DFT results

Calculations on Ni at the Σ13 (31-40)[0001] symmetric tilt grain boundary in hcp Ru (one solute atom per 0.83 nm²) with RPBE (remark: the same calculation in r2SCAN missed its lab check) yield a lowest segregation energy, referenced to a substitutional site in bulk Ru (negative values favour segregation) of -0.55 eV.